Calculations on Ba2Pd6SbAs [R-3m] with r²SCAN yield a C11 of 127 GPa, a C12 of 64.3 GPa, a C13 of 70.5 GPa, a C33 of 105 GPa, a C44 of 20.6 GPa and a C14 of -11.3 GPa.
Calculations on ZrAu6Zn [C2/m] with r²SCAN yield a C46 of -5.1 GPa.